r2SCAN meta-GGA predicts that AuIrO4 [P2/m] has a mass per unit volume of 9.71 g/cc, an energy relative to competing phases of 105 meV atom⁻¹, a cohesive energy of 4.08 eV per atom and a D(E_F) of 0.39 per eV per atom.

HSE06 hybrid DFT predicts that Bi6FeNb3O18 [P1] has a theoretical minimum direct band gap of 3.72 eV, a mass per unit volume of 8.06 g/cc and an energy relative to competing phases of 5 meV atom⁻¹.